Q: What does PBEsol give for cubic barium zirconate (Pm3̄m, no. 221) (+3% shear deformation between [110] and [001])?
A: The frequency of the lowest Γ-point optical mode (negative values denote imaginary frequencies) is 74.72 1/cm, the average electronic part of the relative permittivity is 4.938 and the direction-averaged n(0) is 2.222.
In the lab, unstrained BaZrO3 (Pm-3m) shows an electronic permittivity of 4.

Q: What does PBEsol give for hafnium indium carbide MAX phase?
A: The DOS within ~0.2 eV of EF is 0.242 states/eV per atom.